Computed values

Within LAK on r2SCAN geometries, an O atom (bonded to 2 In and 2 Zn; 2.70 Å from the defect) at an O vacancy (charge 0; the missing O was bonded to 3 In and 1 Zn; nearest metals Zn at 1.6 Å, In at 1.6 Å, In at 2.3 Å, In at 2.5 Å and Ga at 3.6 Å) in amorphous InGaZnO4 (remark: such values missed their lab check; a learned potential made the glass; the sign means little, as η is near 1) is found to have a quadrupole coupling C_Q of ¹⁷O of 2.55 MHz.